According to DFT-PBE, Cd_Cu× in CdCuSb (#216) (24-atom cell) (remark: doubtful: the k-mesh, or the interpolation on it, may be too coarse) has a density of states within about 0.4 eV of the Fermi energy of 0.292 states/eV per atom.
At the revTPSS level, P_C in a sheet of C (12.5% P) shows an ionization energy of 4.54 eV.
At the vdW-DF-C09 level, Te_Se× (site 2 of 2) in ordered CdS₀.₂₅Se₀.₅Te₀.₂₅ (#6) (under -1% of biaxial strain in the (001) plane (on the ordered crystal's own axes), 32-atom cell, from the pure elements) (remark: doubtful: it includes the strain energy of another functional's geometry) shows a defect formation energy of 0.72 eV.
At the DFT-PBEsol level, a (010) slab of TiGeO₄ (#65) (9.6 Å film) shows an average nearest-neighbor distance ⟨dNN⟩ of 1.880 angstrom, a vertical distance between the film's topmost and bottommost nuclei of 8.922 angstrom and a shortest interatomic distance of 1.812 angstrom.